Computed values

Within PBEsol, the (010) surface of TiW2HfO8 [Cmmm] (d_slab = 10.3 Å) is found to have a work function of 4.65 eV.
Within PBEsol, the (001) surface of Al3Ru2 [I4/mmm] (d_slab = 14.3 Å) is found to have a work function of 3.33 eV.
Within PBE, a (010)-oriented film of WGeSi (~8 Å thick ({001} of the parent tetragonal lattice), outermost Ge replaced by Pt) is found to have a work function of 4.73 eV.
Within PBE, the (001) surface of CoB [Pnma] (7.8 Å film) is found to have a work function of 5.07 eV.
The (110) surface of MnZnPd2 [Pmmm] (9.0 Å film) was studied in PBE, where its work function equals 4.59 eV.
The (010) surface of Sn2Si3CGe4 [Imm2] (d_slab = 4.0 Å) was studied in PBEsol, where its work function equals 4.43 eV.
The (11-20) surface of NiCoSi4 [R-3m] (d_slab = 3.8 Å) was studied in PBEsol, where its work function equals 4.73 eV.
The (001) surface of rock-salt cadmium(II) oxide (d_slab = 11.6 Å) was studied in revPBE+D3(BJ) (remark: doubtful), where its work function equals 4.57 eV.
Within PBEsol, a (001)-oriented film of Pt2Mo (slab thickness of about 12 Å) is found to have a work function of 5.57 eV.
Within optB88-vdW, the (11-20) surface of rhombohedral Sb [R-3m] (10.9 Å film) (remark: doubtful) is found to have a work function of 4.48 eV. Experiment gives Sb (rhombohedral, R-3m) a work function of 4.6 eV.
An isolated sheet of NbHfSe4 [P2/m] (number of layers: 2) was studied in PBE, where its work function equals 5.04 eV.
Within LDA, the (100) surface of Al6CuIrMo [I4mm] (d_slab = 4.0 Å) is found to have a work function of 4.41 eV.
The (100) surface of Pd2GeSi [Pmn21] (d_slab = 6.9 Å) was studied in PBEsol, where its work function equals 4.64 eV.
A (110)-oriented film of manganese(II) telluride (slab thickness of about 10 Å) was studied in PBEsol (remark: not the ground state), where its work function equals 4.03 eV.
Within r²SCAN+rVV10, an isolated sheet of Zn3SiSe [P3m1] (number of layers: 2) (remark: doubtful) is found to have a work function of 4.71 eV.
The (110) surface of NiPdPtCo [P4mm] (d_slab = 7.5 Å) was studied in PBE, where its work function equals 4.74 eV.
Within PBEsol, the (100) surface of NiVHfSi2 [I-4m2] (d_slab = 3.7 Å) is found to have a work function of 4.01 eV.
Within LDA, the (100) surface of WMoSi4 [Cmmm] (d_slab = 9.0 Å) is found to have a work function of 4.54 eV.
The (111) surface of antifluorite diiridium phosphide (d_slab = 6.5 Å) was studied in rev-vdW-DF2, where its work function equals 5.20 eV.
The (0001) surface of hexagonal chromium disilicide (d_slab = 4.2 Å) was studied in PBEsol (remark: doubtful), where its work function equals 4.37 eV. Measurements on CrSi2 (P6222) find a work function of 3.9 eV (approximate mid-value of reported values).
Within LDA, an isolated sheet of ferrous selenide is found to have a work function of 4.28 eV.
Within PBE, the (100) surface of ScLaTe [P4/nmm] (d_slab = 4.4 Å) is found to have a work function of 3.15 eV.
Within LDA, the (111) surface of SrCa3 [Pm-3m] (d_slab = 9.7 Å) is found to have a work function of 1.65 eV.
Within LDA, the (100) surface of HfCoNiSi2 [I-4m2] (7.4 Å film) is found to have a work function of 4.69 eV.
The (100) surface of MoHfN2 [Pnnm] (d_slab = 10.1 Å) was studied in LDA, where its work function equals 4.00 eV.
Within r²SCAN+SOC, the (100) surface of Zr3Hf2N5 [C2/m] (d_slab = 4.6 Å) is found to have a work function of 3.94 eV.
Within PBE, the (110) surface of Au [Fm-3m] (8.7 Å film) is found to have a work function of 5.03 eV. In experiments on it, the work function is 5.2 eV (fcc, single crystal, (110) face).
Within PBE, the (001) surface of cuprostibite (dicopper antimonide) (d_slab = 12.3 Å) is found to have a work function of 4.51 eV.
The (111) surface of 3C-elemental silver (d_slab = 9.6 Å) was studied in RPBE, where its work function equals 4.24 eV. In the lab, it shows a work function of 4.6 eV (single crystal, (111) face, UPS secondary electron cutoff).
Within PBEsol, the (010) surface of WTaC2 [C2/m] (d_slab = 6.2 Å) is found to have a work function of 4.46 eV.
The (010) surface of W3GeSi5 [Fmm2] (d_slab = 6.9 Å) was studied in r2SCAN, where its work function equals 4.34 eV.
Within PBE, the (001) surface of palladium diantimonide [C2/c] (d_slab = 15.0 Å) is found to have a work function of 4.47 eV.